{"compound": "Zn7Be7Se10S4", "space_group": "Fdd2", "method": "r²SCAN", "shear modulus [GPa]": 44, "Young's modulus (Y) [GPa]": 110}
{"compound": "tetragonal Ba₃Sn₃N₄", "space_group": "No. 107", "method": "r²SCAN", "atomic volume [Å³ per atom]": 25.5}